Calculated properties

crystal & case & functional & remark & density of atomic contacts across the interface between film-side Nb and electrode-side Pt [per nm²] & shortest contact distance between film Nb and electrode Pt atoms [Å] & avg. contact length, film Nb to electrode Pt [Å] \\
\hline
tetragonal P4mm BaTiO$_3$(001) ferroelectric capacitor with Pt(001) electrodes under short-circuit boundary conditions & 17 cation planes thick, ending in TiO2, fcc Pt strained to fit the film, abrupt single-domain model, with Nb in place of all the outermost cations at its top interface, polarized toward the top interface, at the interface that the polarization points toward & r2SCAN+rVV10 & not checked against measurements & 6.4 & 2.41 & 2.41 \\